Mg₂ZnSe₂Te (I4̄m2, No. 119) by SevenNet-0 (machine-learned potential) → bulk modulus 45 GPa
Cu₃CoPtNi (P4mm, No. 99) by EAM (force field) (remark: doubtful: it relaxed to a cell whose proportions differ from the given one's by over 8%) → bulk modulus 156 GPa
MgScAlHfO₆ (R3, No. 146), at the lattice parameters of MgAlGaHfO₆ by DFT (PBEsol) → bulk modulus 230 GPa
La₂YAg (I4/mmm, No. 139) by PET-OMat-S (machine-learned potential) → bulk modulus 34 GPa
CaTl₂Se₂O₈ (R3̄m, No. 166) by SevenNet-0 (machine-learned potential) → bulk modulus 14 GPa
Cu3Mg (Pm-3m) by r2SCAN meta-GGA → bulk modulus 112 GPa
Cu₅Co₆Ga (Cmmm, No. 65) by DFT (PBEsol) → bulk modulus 192 GPa
D022-Mn₃Ga (I4/mmm, No. 139) by MACE-MPA-0 (machine-learned potential) (remark: not the ground state; doubtful: it relaxed to a cell whose proportions differ from the given one's by over 8%) → bulk modulus 121 GPa